CrFe4Pt18V in I4/mmm, tetragonal / PET-OMat-S (machine-learned potential) (remark: not the ground state) / average volume per atom 15 Å^3/atom
ordered Mg0.4Cd0.6S0.8Te0.2 in R3m, rhombohedral / r2SCAN / average volume per atom 26 Å^3/atom
Zr5NbBC4 in C2/m / r2SCAN / average volume per atom 14 Å^3/atom
Pb2Ru in P4/mmm, tetragonal / PBEsol / average volume per atom 24 Å^3/atom